At the RPBE level, a single ruthenium adatom at a close-packed step of Au(100) (remark: the adatom is metastable, as it's lower once it enters or rearranges the surface) shows an adatom energy at the step bottom relative to the terrace of -0.124 eV. At the DFT-PBEsol level, a single Nb adatom at a B step (with a triangular microfacet) of Pt(111) (remark: the adatom is metastable, as it's lower once it enters or rearranges the surface) shows an adatom energy at the step bottom relative to the terrace of -1.268 eV.